When La3Cu2Zn7 [No. 166] is calculated with DFT (r2SCAN), the reflectance (450 nm) is 62 %, the reflectance (550 nm) is 65 %, the reflectance (633 nm) is 63 % and the reflectance (650 nm) is 63 %.

When La3Zn3Ga8 [No. 12] is calculated with DFT (r2SCAN), the reflectance (450 nm) is 61 %, the reflectance (550 nm) is 63 %, the reflectance (633 nm) is 63 % and the reflectance (650 nm) is 63 %.

When Y2Ni2Ir2P3 [I-4m2] is calculated with DFT (r2SCAN), the reflectance (450 nm) is 46 %, the reflectance (550 nm) is 43 %, the reflectance (633 nm) is 49 % and the reflectance (650 nm) is 50 %.

We ran DFT (r2SCAN) on Sc4C2BiP [No. 187] and found that its reflectance (450 nm) is 46 %, its reflectance (550 nm) is 46 %, its reflectance (633 nm) is 42 % and its reflectance (650 nm) is 41 %.

We ran DFT (r2SCAN) on BaRhBN [No. 129] and found that its reflectance (450 nm) is 32 %, its reflectance (550 nm) is 35 %, its reflectance (633 nm) is 39 % and its reflectance (650 nm) is 41 %.

When TiNiPtAl [No. 216] is calculated with DFT (r2SCAN), the reflectance (450 nm) is 48 %, the reflectance (550 nm) is 47 %, the reflectance (633 nm) is 42 % and the reflectance (650 nm) is 39 %.

We ran DFT (r2SCAN) on Sr3Mg2Al4 [No. 12] and found that its reflectance (450 nm) is 53 %, its reflectance (550 nm) is 57 %, its reflectance (633 nm) is 55 % and its reflectance (650 nm) is 55 %.

We ran DFT (r2SCAN) on La4PdIn [C2/c] and found that its reflectance (450 nm) is 57 %, its reflectance (550 nm) is 64 %, its reflectance (633 nm) is 63 % and its reflectance (650 nm) is 63 %.

When ScMgPtCu [No. 216] is calculated with DFT (r2SCAN), the reflectance (450 nm) is 40 %, the reflectance (550 nm) is 41 %, the reflectance (633 nm) is 66 % and the reflectance (650 nm) is 69 %.

When BaCu2P2 [No. 139] is calculated with DFT (r2SCAN), the reflectance (450 nm) is 43 %, the reflectance (550 nm) is 44 %, the reflectance (633 nm) is 46 % and the reflectance (650 nm) is 45 %.

We ran DFT (r2SCAN) on Y3NiAl3Ge2 [No. 189] and found that its reflectance (450 nm) is 49 %, its reflectance (550 nm) is 48 %, its reflectance (633 nm) is 48 % and its reflectance (650 nm) is 50 %.

When Y5Ni2Se2 [No. 64] is calculated with DFT (r2SCAN), the reflectance (450 nm) is 38 %, the reflectance (550 nm) is 41 %, the reflectance (633 nm) is 45 % and the reflectance (650 nm) is 45 %.

When Pu2RuPb [No. 123] is calculated with DFT (r2SCAN), the reflectance (450 nm) is 53 %, the reflectance (550 nm) is 55 %, the reflectance (633 nm) is 58 % and the reflectance (650 nm) is 58 %.

When Ta2NbMo5 [No. 139] is calculated with DFT (r2SCAN), the reflectance (450 nm) is 56 %, the reflectance (550 nm) is 54 %, the reflectance (633 nm) is 58 % and the reflectance (650 nm) is 59 %.

We ran DFT (r2SCAN) on CaAg [No. 63] and found that its reflectance (450 nm) is 67 %, its reflectance (550 nm) is 70 %, its reflectance (633 nm) is 71 % and its reflectance (650 nm) is 71 %.

When Ba2MgGa4Sn3 [No. 115] is calculated with DFT (r2SCAN), the reflectance (450 nm) is 60 %, the reflectance (550 nm) is 58 %, the reflectance (633 nm) is 57 % and the reflectance (650 nm) is 58 %.